DFT results

LiLaSe2 in R-3m, No. 166
functional: DFT (r2SCAN)
elastic stiffness coefficient c13: 21.27 GPa
elastic stiffness coefficient c33: 52.41 GPa
elastic stiffness coefficient c44: 15.04 GPa
VRH Poisson's ratio: 0.284
polycrystalline longitudinal sound velocity: 3.655 km/s
isotropic aggregate VS: 2.007 km/s

PdCo2Pt5Ni2 in P2/m, No. 10, +1% uniaxial strain along [100]
functional: DFT (r2SCAN)
density of electronic states g(E) within roughly 0.2 eV on either side of the Fermi level: 0.827 states/eV per atom
spin polarisation of the electronic states near the Fermi level: -50.86 %
max. atomic spin moment ms: 2.223 Bohr magnetons
E_strained − E_unstrained: 1.092 meV/atom
σ_uniaxial (tensile > 0): 2.573 GPa